| Compound | Space group | Case | Theory | Remark | Result |
|---|---|---|---|---|---|
| WVS₄ | - | isolated sheet, biaxial in-plane strain ε = -1.5% | PET-OMat-S (machine-learned potential) | - | energy relative to the unstrained cell 6.687 meV/atom; mean in-plane stress, positive in tension -2.449 N/m |
| TaNb₂P₃ | Fdd2, #43 | shear strain of +3% between the [010] and [001] directions | DFT-r2SCAN | - | energy relative to the unstrained cell 5.030 meV/atom; shear stress 3.422 GPa |
| AuCuSn2 | P-3m1 | +1.5% uniaxial strain along [0001] | optB88-vdW | doubtful | energy relative to the unstrained cell 1.412 meV/atom |
| Ga₂PAs | Pmn2₁, #31 | biaxially strained by +2% in the (001) plane, cell otherwise fixed | MACE-MPA-0 (machine-learned potential) | - | energy relative to the unstrained cell 8.698 meV/atom; mean in-plane stress, positive in tension 2.978 GPa |
| Bi₂Te₂Se | R3m, #160 | under uniaxial strain of -0.8% in the [11̄00] direction | PET-OMat-S+D3(BJ) (machine-learned potential) | - | energy relative to the unstrained cell 0.229 meV/atom; uniaxial stress, positive in tension -0.287 GPa |
| Sn₇C | P4̄3m, #215 | (001) plane strained biaxially by -4.5% | PET-OMat-S (machine-learned potential) | - | energy relative to the unstrained cell 18.28 meV/atom; mean in-plane stress, positive in tension -2.105 GPa |
| YGaAl₄N₆ | Cm, #8 | (001) plane strained biaxially by +0.5% | DFT-PBE | - | energy relative to the unstrained cell 0.593 meV/atom; mean in-plane stress, positive in tension 1.635 GPa |
| GaAlO3 | R3c | -1% uniaxial strain along [0001] | DFT-PBEsol | - | energy relative to the unstrained cell 1.023 meV/atom; uniaxial stress, positive in tension -3.334 GPa |
| WMoSe₄ | - | isolated sheet, in-plane uniaxial ε = +1.2%, ⊥ shortest lattice translation | DFT-PBEsol | - | energy relative to the unstrained cell 1.451 meV/atom; uniaxial stress, positive in tension 1.376 N/m |
| MgAl₂O₄ (magnesium aluminate) | Imma, #74 | (010) plane strained biaxially by +1.2% | rigid-ion Morse (force field) | - | energy relative to the unstrained cell 3.557 meV/atom; mean in-plane stress, positive in tension 5.153 GPa |
| SnGe₃S₄ | C2/m, #12 | (001) plane strained biaxially by -1% | PET-OMat-S (machine-learned potential) | - | energy relative to the unstrained cell 1.400 meV/atom; mean in-plane stress, positive in tension -1.089 GPa |
| Cd₄Hg₂SSe₅ | P3m1, #156 | (112̄0) plane strained biaxially by +0.8% | DFT-PBE | - | energy relative to the unstrained cell 0.613 meV/atom; mean in-plane stress, positive in tension 0.495 GPa |
| MnFePd₃Ni₃ | Amm2, #38 | under uniaxial strain of +1.5% in the [010] direction | MACE-MPA-0 (machine-learned potential) | - | energy relative to the unstrained cell 1.282 meV/atom; uniaxial stress, positive in tension 2.096 GPa |
| Ag₅HgSbO₆ | P3̄1c, #163 | biaxially strained by -3.6% in the (112̄0) plane, cell otherwise fixed | DFT-PBE | - | energy relative to the unstrained cell 32.12 meV/atom; mean in-plane stress, positive in tension -9.949 GPa |
| Mg₂CdZnO₄ | Pm, #6 | shear strain of +3.38% between the [001] and [010] directions | DFT-PBEsol | - | energy relative to the unstrained cell 1.397 meV/atom; shear stress 1.034 GPa |
| RuIrO₄ | Cmmm, #65 | (010) plane strained biaxially by -0.8% | MACE-MPA-0 (machine-learned potential) | - | energy relative to the unstrained cell 2.310 meV/atom; mean in-plane stress, positive in tension -4.235 GPa |
| sinoite (disilicon dinitride oxide) | - | under uniaxial strain of -1% in the [001] direction | DFT-PBE | - | energy relative to the unstrained cell 1.231 meV/atom; uniaxial stress, positive in tension -3.031 GPa |
| Ge₃SiO₈ | Immm, #71 | under uniaxial strain of -3.6% in the [100] direction | rigid-ion Morse (force field) | - | energy relative to the unstrained cell 19.02 meV/atom; uniaxial stress, positive in tension -19.11 GPa |
| HfTaMoC₃ | C2/c, #15 | ε = +2% along [010], all other strain components zero | PET-MAD-S 1.6 (machine-learned potential) | - | energy relative to the unstrained cell 6.147 meV/atom; uniaxial stress, positive in tension 8.652 GPa |
| Ta2Nb3N5 | P-6m2 | -2.25% biaxial strain in the (0001) plane | PET-OMat-S (machine-learned potential) | - | energy relative to the unstrained cell 27.52 meV/atom; mean in-plane stress, positive in tension -18.20 GPa |
| GaAlBi₂ | P3m1, #156 | biaxially strained by +3% in the (0001) plane, cell otherwise fixed | DFT-PBEsol | - | energy relative to the unstrained cell 16.88 meV/atom; mean in-plane stress, positive in tension 2.704 GPa |
| ScGaN2 | R-3m | -0.5% biaxial strain in the (10-10) plane | PET-OMat-S (machine-learned potential) | - | energy relative to the unstrained cell 0.540 meV/atom; mean in-plane stress, positive in tension -1.654 GPa |
| Si₃CGe₂ | P3m1, #156 | (0001) plane strained biaxially by +2.25% | PET-OMat-S (machine-learned potential) | - | energy relative to the unstrained cell 9.880 meV/atom; mean in-plane stress, positive in tension 3.807 GPa |
| MnCoNi₆ | Pmm2, #25 | under uniaxial strain of +2% in the [010] direction | MEAM (force field) | - | energy relative to the unstrained cell 2.955 meV/atom; uniaxial stress, positive in tension 4.100 GPa |